DFT results

With rev-vdW-DF2 on r2SCAN+rVV10 geometries, we obtain for an isolated H2O molecule on unsupported graphene with a V6 pore (one hexagon removed) terminated by 6 H atoms, one per edge atom (remark: r2SCAN+rVV10 missed its lab check on the few such cases measured; partly strain, at r2SCAN+rVV10's lattice constant) an energy relative to the free gas (at the transition state for passing through) of 1.01 eV and a barrier to pass through the sheet from its physisorption well of 1.29 eV. With HSE06-D3(BJ) on r2SCAN+rVV10 geometries, we obtain for one H2 molecule on free-standing monolayer h-BN with a single B vacancy (remark: r2SCAN+rVV10 missed its lab check on the few such cases measured; one such state, which may not be the lowest) an energy relative to the free gas (dissociated and chemisorbed) of -5.63 eV.